DFT results

InGa2AlN2As2 (Pm); r2SCAN meta-GGA; mass density 5.502 g/cm3; average nearest-neighbor distance ⟨d_NN⟩ 2.133 angstrom; a 6.392 angstrom; cell parameter along the b axis 3.566 angstrom; c-axis lattice parameter 6.402 angstrom; interaxial angle β in the conventional cell 108.3 deg
orthorhombic NbS8SnTa2 (No. 25); r²SCAN+D3(BJ); mass density 5.611 g/cm3; average nearest-neighbor distance ⟨d_NN⟩ 2.477 angstrom; a 3.395 angstrom; cell parameter along the b axis 12.21 angstrom; c-axis lattice parameter 5.925 angstrom; average distance from the Sn site to its 6 nearest neighbors 2.593 angstrom
SrMgZnIn2 (I-4m2); r2SCAN meta-GGA; mass density 5.203 g/cm3; average nearest-neighbor distance ⟨d_NN⟩ 2.971 angstrom; a 4.606 angstrom; c-axis lattice parameter 12.24 angstrom; average distance from the In site to its 5 nearest neighbors 2.830 angstrom
orthorhombic Ni2PdPtV2 (No. 25); r2SCAN meta-GGA; mass density 11.30 g/cm3; average nearest-neighbor distance ⟨d_NN⟩ 2.569 angstrom; a 2.664 angstrom; cell parameter along the b axis 3.591 angstrom; c-axis lattice parameter 8.000 angstrom; mean Pt–neighbor distance (12 nearest neighbors) 2.637 angstrom
tetragonal Ca3Pt4Zn (No. 139); r2SCAN meta-GGA; mass density 10.74 g/cm3; average nearest-neighbor distance ⟨d_NN⟩ 2.867 angstrom; a 4.498 angstrom; c-axis lattice parameter 14.76 angstrom; average distance from the Ca site to its 12 nearest neighbors 3.020 angstrom
monoclinic CaGa2N3PSi (No. 8); r2SCAN meta-GGA; mass density 4.210 g/cm3; average nearest-neighbor distance ⟨d_NN⟩ 1.929 angstrom; a 7.106 angstrom; cell parameter along the b axis 7.254 angstrom; c-axis lattice parameter 5.383 angstrom; interaxial angle β in the conventional cell 127.1 deg
K2Li4PSb (Pmm2); HSE06 hybrid DFT; mass density 2.186 g/cm3; average nearest-neighbor distance ⟨d_NN⟩ 2.734 angstrom; a 4.522 angstrom; cell parameter along the b axis 6.798 angstrom; c-axis lattice parameter 6.393 angstrom; average distance from the P site to its 6 nearest neighbors 2.567 angstrom
monoclinic Au4Ba5Sr3 (No. 8); r2SCAN meta-GGA; mass density 5.064 g/cm3; average nearest-neighbor distance ⟨d_NN⟩ 3.186 angstrom; a 16.20 angstrom; cell parameter along the b axis 9.358 angstrom; c-axis lattice parameter 7.513 angstrom; interaxial angle β in the conventional cell 90.12 deg
tetragonal CaGePdSi2 (No. 107); r2SCAN meta-GGA; mass density 4.979 g/cm3; average nearest-neighbor distance ⟨d_NN⟩ 2.572 angstrom; a 4.257 angstrom; c-axis lattice parameter 10.13 angstrom; average distance from the Pd site to its 5 nearest neighbors 2.419 angstrom
CuS2Cl (C2221); r²SCAN+D3(BJ); mass density 3.062 g/cm3; average nearest-neighbor distance ⟨d_NN⟩ 2.094 angstrom; a 7.957 angstrom; cell parameter along the b axis 11.00 angstrom; c-axis lattice parameter 4.043 angstrom; mean Cu–neighbor distance (4 nearest neighbors) 2.267 angstrom
orthorhombic N4Ru2TiZr (No. 47); r2SCAN meta-GGA; mass density 7.991 g/cm3; average nearest-neighbor distance ⟨d_NN⟩ 2.146 angstrom; a 3.056 angstrom; cell parameter along the b axis 4.352 angstrom; c-axis lattice parameter 6.206 angstrom; average distance from the Ru site to its 6 nearest neighbors 2.178 angstrom
TaPt (R-3m); r2SCAN meta-GGA; mass density 19.04 g/cm3; average nearest-neighbor distance ⟨d_NN⟩ 2.851 angstrom; a 2.851 angstrom; c-axis lattice parameter 13.98 angstrom; closest interatomic contact involving platinum 2.851 angstrom
Ir3Zn (P-6m2); r2SCAN meta-GGA; mass density 18.99 g/cm3; average nearest-neighbor distance ⟨d_NN⟩ 2.669 angstrom; a 2.731 angstrom; c-axis lattice parameter 8.690 angstrom; average distance from the Ir site to its 12 nearest neighbors 2.713 angstrom
monoclinic BiCl4Sc3Se4 (No. 8); r²SCAN+D3(BJ); mass density 4.212 g/cm3; average nearest-neighbor distance ⟨d_NN⟩ 2.618 angstrom; a 25.14 angstrom; cell parameter along the b axis 3.834 angstrom; c-axis lattice parameter 6.787 angstrom; interaxial angle β in the conventional cell 104.9 deg
tetragonal CuPd2Ti (No. 139); r2SCAN meta-GGA; mass density 9.570 g/cm3; average nearest-neighbor distance ⟨d_NN⟩ 2.689 angstrom; a 3.895 angstrom; c-axis lattice parameter 7.418 angstrom; average distance from the Ti site to its 12 nearest neighbors 2.711 angstrom
rhombohedral BaCuMg2 (No. 160); r2SCAN meta-GGA; mass density 3.499 g/cm3; average nearest-neighbor distance ⟨d_NN⟩ 2.927 angstrom; a 4.799 angstrom; c-axis lattice parameter 17.81 angstrom; average distance from the Cu site to its 7 nearest neighbors 2.893 angstrom